DFT results

SevenNet-0 (machine-learned potential) predicts that BaSr₂Nb₃O₉ (P4/mmm, tetragonal) has an elastic stiffness c44 of 51.94 GPa, a Poisson's ratio νH in the Hill approximation of 0.320, a longitudinal sound speed in the polycrystalline material of 6.699 km/s, a polycrystalline shear wave velocity of 3.444 km/s and an elastic-constant Debye temperature TD of 477.7 K.

PET-OMat-S (machine-learned potential) predicts that Zn₆SSe₃Te₂ (P3m1, trigonal) has an elastic stiffness c44 of 21.42 GPa.

SevenNet-l3i5 (machine-learned potential) predicts that GaScInN₃ (P3m1, trigonal) has an elastic stiffness c44 of 52.87 GPa, a Poisson's ratio νH in the Hill approximation of 0.377, a longitudinal sound speed in the polycrystalline material of 6.224 km/s, a polycrystalline shear wave velocity of 2.769 km/s and an elastic-constant Debye temperature TD of 411.0 K.

PBE+D3(BJ) predicts that LaAlS₃ (I-4m2, tetragonal) (same cell size and shape as LaAlSe₃) has an elastic stiffness c44 of 9.27 GPa, a Poisson's ratio νH in the Hill approximation of 0.271, a longitudinal sound speed in the polycrystalline material of 4.621 km/s, a polycrystalline shear wave velocity of 2.589 km/s and an elastic-constant Debye temperature TD of 278.3 K.

PET-MAD-S 1.6 (machine-learned potential) predicts that HfSiC₂ (R3m, rhombohedral) has an elastic stiffness c44 of 31.76 GPa, a Poisson's ratio νH in the Hill approximation of 0.325, a longitudinal sound speed in the polycrystalline material of 5.747 km/s, a polycrystalline shear wave velocity of 2.927 km/s and an elastic-constant Debye temperature TD of 414.2 K.

PET-OMAD-S (machine-learned potential) predicts that PbHgTe₂ (R-3m, rhombohedral) has an elastic stiffness c44 of 11.55 GPa, a Poisson's ratio νH in the Hill approximation of 0.382, a longitudinal sound speed in the polycrystalline material of 2.575 km/s, a polycrystalline shear wave velocity of 1.125 km/s and an elastic-constant Debye temperature TD of 121.7 K.

optB88-vdW gives L12 ScPd₃ an elastic stiffness c44 of 84.87 GPa, a Poisson's ratio νH in the Hill approximation of 0.320, a longitudinal sound speed in the polycrystalline material of 5.021 km/s, a polycrystalline shear wave velocity of 2.582 km/s and an elastic-constant Debye temperature TD of 341.2 K.

SevenNet-l3i5 (machine-learned potential) gives Bi2TiAlO6 (P4/mmm) an elastic stiffness c44 of 60.58 GPa, a Poisson's ratio νH in the Hill approximation of 0.348, a longitudinal sound speed in the polycrystalline material of 5.604 km/s, a polycrystalline shear wave velocity of 2.705 km/s and an elastic-constant Debye temperature TD of 399.5 K.